Simulation summary

formula; space group; system; functional; remark; phosphorus–vacancy separation for the 4 closest phosphorus atoms [angstrom]
zinc-blende GaP; F-43m; vacancy on Ga's site, charge -3; PBEsol; "from a small supercell, whose images affect the defect strongly; a lower structure may have been missed; this charge state may not be the stable one"; 2.10
zinc-blende InP; F-43m; vacancy on In's site, charge -3; r2SCAN; "a lower structure may have been missed; this charge state may not be the stable one"; 2.25